First-principles data

When a tetragonal intermetallic Ba2Rh(100) slab (#136) (10.7 Å film) is calculated with r2SCAN meta-GGA, the E_surf is 0.41 J/m^2.